Calculated properties

When a neutral V_Zr center in ZrNi₄Ga intermetallic (F4̄3m) (24-atom cell) is calculated with r²SCAN, the average nearest-neighbor outward relaxation at the defect site is -0.113 angstrom and the maximum host-atom displacement Δr_max is 0.535 angstrom. When a neutral La vacancy in La2YSb2 (P4/mbm) (30-atom cell) is calculated with r²SCAN, the average nearest-neighbor outward relaxation at the defect site is -0.047 angstrom and the maximum host-atom displacement Δr_max is 0.327 angstrom. We ran r²SCAN on a neutral Ti_Si center in titanium orthosilicate (F4̄3m) (24-atom cell) and found that its average nearest-neighbor outward relaxation at the defect site is 0.154 angstrom and its maximum host-atom displacement Δr_max is 0.154 angstrom. When a neutral V_Pd center in calcium rhodium palladium nitride (Ca₂RhPdN) (P4/mmm) (40-atom cell) is calculated with r²SCAN (remark: doubtful: the result may have an error that comes from the set-up or the analysis), the average nearest-neighbor outward relaxation at the defect site is 0.017 angstrom. When a neutral Se vacancy (site 3 of 3) in Pb7Se5Te2 (C2/m) (42-atom cell) is calculated with r²SCAN, the average nearest-neighbor outward relaxation at the defect site is -0.119 angstrom and the maximum host-atom displacement Δr_max is 0.297 angstrom. When a neutral V_Pd center (site 4 of 5) in CrPd₁₄Ag intermetallic (P4/mmm) (32-atom cell) is calculated with PBEsol, the average nearest-neighbor outward relaxation at the defect site is -0.047 angstrom and the maximum host-atom displacement Δr_max is 0.065 angstrom. When a neutral V_O center in cubic perovskite strontium ferrate(IV) (35-atom cell) is calculated with r²SCAN, the average nearest-neighbor outward relaxation at the defect site is 0.079 angstrom and the maximum host-atom displacement Δr_max is 0.193 angstrom. We ran r²SCAN on a neutral Ca_Zr center in CaZrCu₂ intermetallic (P4/mmm) (32-atom cell) and found that its average nearest-neighbor outward relaxation at the defect site is 0.150 angstrom and its maximum host-atom displacement Δr_max is 0.154 angstrom. We ran r²SCAN on a neutral Ir vacancy in VIrO5 (C2/c) (28-atom cell) and found that its average nearest-neighbor outward relaxation at the defect site is 0.180 angstrom and its maximum host-atom displacement Δr_max is 0.358 angstrom. We ran PBEsol on a neutral V_C center (site 1 of 4) in zirconium niobium chromium carbide (ZrNb₄CrC₆) (P2/m) (24-atom cell) (remark: not the ground state) and found that its average nearest-neighbor outward relaxation at the defect site is 0.075 angstrom and its maximum host-atom displacement Δr_max is 0.226 angstrom. We ran r²SCAN on a neutral V_Pd center (next to 4 Au and 8 Pd) in PtPd₆Au intermetallic (P4/mmm) (32-atom cell) and found that its average nearest-neighbor outward relaxation at the defect site is -0.042 angstrom and its maximum host-atom displacement Δr_max is 0.083 angstrom. When a neutral Ga vacancy in Sc2GaAlN4 (C2/m) (32-atom cell) is calculated with r²SCAN, the average nearest-neighbor outward relaxation at the defect site is 0.127 angstrom and the maximum host-atom displacement Δr_max is 0.137 angstrom. We ran r²SCAN on a neutral V_Sn center in cesium tin antimonide (CsSnSb) (C2/m) (36-atom cell) and found that its average nearest-neighbor outward relaxation at the defect site is -0.014 angstrom and its maximum host-atom displacement Δr_max is 0.351 angstrom. We ran r²SCAN on a neutral Cu_Sc center (site 3 of 3) in Sc₅CuZn₄ intermetallic (P4/mmm) (40-atom cell) and found that its average nearest-neighbor outward relaxation at the defect site is -0.105 angstrom and its maximum host-atom displacement Δr_max is 0.314 angstrom. When a neutral V_Sr center (17-fold site) in Sr₃Ag₈In₃ intermetallic (C2/m) (28-atom cell) is calculated with r²SCAN, the average nearest-neighbor outward relaxation at the defect site is -0.037 angstrom and the maximum host-atom displacement Δr_max is 0.119 angstrom. We ran r²SCAN on a neutral V_Ru center (next to 2 Ir and 10 Ru) in Ru₅Ir intermetallic (P6̄2m) (36-atom cell) and found that its average nearest-neighbor outward relaxation at the defect site is -0.005 angstrom and its maximum host-atom displacement Δr_max is 0.041 angstrom. We ran r²SCAN on a neutral V_O center in HgB₂SnO₆ (R3̄) (40-atom cell) and found that its average nearest-neighbor outward relaxation at the defect site is -0.145 angstrom and its maximum host-atom displacement Δr_max is 0.376 angstrom. When a neutral Ni_Co center (next to 8 Co, 1 Fe and 3 Ni) in FeCo₈Ni₃ intermetallic (P3̄1m) (36-atom cell) is calculated with r²SCAN, the average nearest-neighbor outward relaxation at the defect site is -0.006 angstrom and the maximum host-atom displacement Δr_max is 0.023 angstrom. We ran r²SCAN on a neutral V_S center in Y₈NSe₃S₃ (R3̄m) (30-atom cell) and found that its average nearest-neighbor outward relaxation at the defect site is -0.032 angstrom and its maximum host-atom displacement Δr_max is 0.056 angstrom. When a neutral V_S center (next to 1 Mn and 2 Sn) in manganese tin sulfide (Mn₂SnS₆) (C2/m) (27-atom cell) is calculated with r2SCAN+rVV10, the average nearest-neighbor outward relaxation at the defect site is 0.085 angstrom and the maximum host-atom displacement Δr_max is 0.212 angstrom. We ran r²SCAN on a neutral Cu_Al center in copper gallium aluminum telluride (Cu₂GaAlTe₄) (I4̄2m) (32-atom cell) and found that its average nearest-neighbor outward relaxation at the defect site is -0.077 angstrom and its maximum host-atom displacement Δr_max is 0.091 angstrom. We ran r²SCAN on a neutral Ga vacancy (next to 1 Ga, 2 Ir and 2 Rh) in La2IrRh3Ga4 (P-4m2) (30-atom cell) and found that its average nearest-neighbor outward relaxation at the defect site is -0.148 angstrom and its maximum host-atom displacement Δr_max is 0.234 angstrom. When a neutral V_Te center (site 4 of 6) in CsSiTe₃ (Cc) (40-atom cell) is calculated with r²SCAN, the average nearest-neighbor outward relaxation at the defect site is -0.348 angstrom and the maximum host-atom displacement Δr_max is 0.508 angstrom. When a neutral Ca vacancy (5-fold site) in Ca4ZnSn2 (R-3m) (28-atom cell) is calculated with r²SCAN, the average nearest-neighbor outward relaxation at the defect site is -0.723 angstrom and the maximum host-atom displacement Δr_max is 3.199 angstrom. We ran r²SCAN on a neutral V_N center (site 2 of 3) in Ti₇CN₆ (C2/m) (42-atom cell) and found that its average nearest-neighbor outward relaxation at the defect site is 0.084 angstrom and its maximum host-atom displacement Δr_max is 0.093 angstrom. We ran r²SCAN on a neutral V_Pt center in SrYPt₂Ga₂ intermetallic (C2/m) (24-atom cell) and found that its average nearest-neighbor outward relaxation at the defect site is 0.068 angstrom and its maximum host-atom displacement Δr_max is 0.225 angstrom. When a neutral Se_S center (site 5 of 6) in HfSn₃S₆Se₂ (P3m1) (36-atom cell) is calculated with r2SCAN+D3(BJ), the average nearest-neighbor outward relaxation at the defect site is 0.043 angstrom and the maximum host-atom displacement Δr_max is 0.050 angstrom. We ran r²SCAN on a neutral V_Ag center (site 2 of 3) in CaAg₆Al₆ intermetallic (C2/m) (26-atom cell) and found that its average nearest-neighbor outward relaxation at the defect site is -0.022 angstrom and its maximum host-atom displacement Δr_max is 0.080 angstrom. We ran r²SCAN on a neutral P_As center in B₅N₃PAs (Imm2) (50-atom cell) and found that its average nearest-neighbor outward relaxation at the defect site is -0.070 angstrom and its maximum host-atom displacement Δr_max is 0.081 angstrom. We ran r²SCAN on a neutral V_Au center (site 2 of 4) in Au₄AgCu₂Sn₅ intermetallic (P3m1) (36-atom cell) and found that its average nearest-neighbor outward relaxation at the defect site is -0.119 angstrom and its maximum host-atom displacement Δr_max is 0.145 angstrom. When a neutral V_Au center in Ba₃Pd₄Au₄ intermetallic (I4̄2m) (33-atom cell) is calculated with r²SCAN, the average nearest-neighbor outward relaxation at the defect site is -0.019 angstrom and the maximum host-atom displacement Δr_max is 0.541 angstrom. We ran r²SCAN on a neutral V_Sc center in scandium cobalt boride (Sc₂Co₆B) (Fm3̄m) (36-atom cell) and found that its average nearest-neighbor outward relaxation at the defect site is -0.150 angstrom and its maximum host-atom displacement Δr_max is 0.150 angstrom.